With r2SCAN+U, we obtain for lithium chromium titanate in Imma a crystal density of 3.94 g/cm3 and an energy above the convex hull of competing phases of -5 meV/atom.
With r2SCAN+rVV10, we obtain for MgCu2SiTe4 in I-42m a crystal density of 5.23 g/cm3, an energy above the convex hull of competing phases of 25 meV/atom and a cohesive energy per atom of 3.43 eV per atom.
Calculations on AuHf2N in P63/mmc with DFT (r2SCAN) yield a crystal density of 14.88 g/cm3, an energy above the convex hull of competing phases of 93 meV/atom, a cohesive energy per atom of 6.42 eV per atom and a total density of states (TDOS) at EF of 0.29 per eV per atom.
With DFT (r2SCAN), we obtain for CrZr36Ge17N18 in P-6m2 a crystal density of 7.00 g/cm3, an energy above the convex hull of competing phases of 160 meV/atom, a cohesive energy per atom of 6.26 eV per atom and a total density of states (TDOS) at EF of 0.42 per eV per atom.
With r2SCAN+rVV10, we obtain for Zr5Sb3 in Pnma a crystal density of 7.55 g/cm3, an energy above the convex hull of competing phases of 14 meV/atom, a cohesive energy per atom of 5.59 eV per atom and a total density of states (TDOS) at EF of 0.57 per eV per atom.
With DFT (r2SCAN), we obtain for Hf3Sc5N8 in R-3m a crystal density of 7.93 g/cm3, an energy above the convex hull of competing phases of -6 meV/atom, a cohesive energy per atom of 7.02 eV per atom and a total density of states (TDOS) at EF of 0.20 per eV per atom.
With DFT (r2SCAN), we obtain for AlMg2AgS4 in I-42m a crystal density of 2.94 g/cm3, an energy above the convex hull of competing phases of 9 meV/atom and a cohesive energy per atom of 4.00 eV per atom.
Experimentally, CaCrO4 (I41/amd) has a density of 3.12 g/cm³. With DFT (r2SCAN), we obtain for calcium chromate in I41/amd a crystal density of 3.17 g/cm3, an energy above the convex hull of competing phases of -173 meV/atom and a cohesive energy per atom of 5.34 eV per atom.
Calculations on Zr2TaTe6 in C2/m with r2SCAN+D4 yield a crystal density of 6.93 g/cm3, an energy above the convex hull of competing phases of 29 meV/atom and a total density of states (TDOS) at EF of 0.40 per eV per atom.
Calculations on Sr3B6O11F2 in P21 with DFT (r2SCAN) yield a crystal density of 3.71 g/cm3, an energy above the convex hull of competing phases of -5 meV/atom and a cohesive energy per atom of 6.49 eV per atom.
Calculations on Si19Te8 in R3c with DFT (r2SCAN) yield a crystal density of 4.40 g/cm3, an energy above the convex hull of competing phases of 109 meV/atom and a cohesive energy per atom of 3.91 eV per atom.
With r2SCAN+U, we obtain for V2MnO5 in Cmcm a crystal density of 3.73 g/cm3 and an energy above the convex hull of competing phases of 15 meV/atom.
Calculations on Ni4Sc3Y in P21/m with DFT (r2SCAN) yield a crystal density of 5.53 g/cm3, an energy above the convex hull of competing phases of 30 meV/atom, a cohesive energy per atom of 4.76 eV per atom and a total density of states (TDOS) at EF of 0.70 per eV per atom.
Calculations on Rh20Ca7B14 in Fmmm with DFT (r2SCAN) yield a crystal density of 7.66 g/cm3, an energy above the convex hull of competing phases of -2 meV/atom, a cohesive energy per atom of 5.82 eV per atom and a total density of states (TDOS) at EF of 0.20 per eV per atom.
Calculations on Sn8TiPb23Te32 in Cm with r2SCAN+rVV10 yield a crystal density of 7.63 g/cm3, an energy above the convex hull of competing phases of 21 meV/atom and a cohesive energy per atom of 3.31 eV per atom.
With DFT (r2SCAN), we obtain for Li15Sn4 in I-43d a crystal density of 2.69 g/cm3, an energy above the convex hull of competing phases of 2 meV/atom, a cohesive energy per atom of 2.34 eV per atom and a total density of states (TDOS) at EF of 0.31 per eV per atom.
With DFT (r2SCAN), we obtain for WSc2O6 in Pbcn a crystal density of 5.91 g/cm3, an energy above the convex hull of competing phases of -6 meV/atom and a cohesive energy per atom of 6.88 eV per atom.
Calculations on BeRu2W in Fm-3m with DFT (r2SCAN) yield a crystal density of 12.49 g/cm3, an energy above the convex hull of competing phases of -42 meV/atom, a cohesive energy per atom of 6.33 eV per atom and a total density of states (TDOS) at EF of 0.10 per eV per atom.
Calculations on IrLa4 in I41/amd with DFT (r2SCAN) yield a crystal density of 7.04 g/cm3, an energy above the convex hull of competing phases of -11 meV/atom, a cohesive energy per atom of 5.01 eV per atom and a total density of states (TDOS) at EF of 0.94 per eV per atom.
With DFT (r2SCAN), we obtain for Zr4BN3 in Cmcm a crystal density of 6.97 g/cm3, an energy above the convex hull of competing phases of 40 meV/atom, a cohesive energy per atom of 7.06 eV per atom and a total density of states (TDOS) at EF of 0.33 per eV per atom.
As measured, CuAlO2 (R-3m) has a density of 5.104 g/cm³ (rhombohedral, X-ray). Calculations on delafossite copper aluminum oxide in R-3m with DFT (r2SCAN) yield a crystal density of 5.15 g/cm3, an energy above the convex hull of competing phases of -28 meV/atom and a cohesive energy per atom of 5.58 eV per atom.
Calculations on SnGe2O6 in Ibam with DFT (r2SCAN) yield a crystal density of 4.01 g/cm3, an energy above the convex hull of competing phases of 198 meV/atom and a cohesive energy per atom of 4.76 eV per atom.
With DFT (r2SCAN), we obtain for IrMn2 in I4/mmm a crystal density of 11.84 g/cm3, an energy above the convex hull of competing phases of 19 meV/atom, a cohesive energy per atom of 4.92 eV per atom and a total density of states (TDOS) at EF of 0.33 per eV per atom.
Calculations on CaCu3Ir4O12 in Im-3 with DFT (r2SCAN) yield a crystal density of 9.54 g/cm3, an energy above the convex hull of competing phases of 61 meV/atom, a cohesive energy per atom of 4.89 eV per atom and a total density of states (TDOS) at EF of 0.34 per eV per atom.